At the PBEsol on HSE06 geometries level, a boron–arsenic defect pair (B_Ga–As_Ga) in ZB GaAs (charge +1, spin 1/2, about Cs symmetry, nucleus: As with 1 As at 2.49 Å and 3 Ga at 2.49 Å, 4.15 Å from the atom with the most spin, mean of 2 alike) (remark: the isotropic part lacks core polarization; in a test radical the isotropic part was over 25% off the all-electron value) shows an isotropic ⁷⁵As hyperfine coupling a of 31.8 MHz and an axial ⁷⁵As hyperfine coupling b (A∥ = a + 2b) of 24.5 MHz.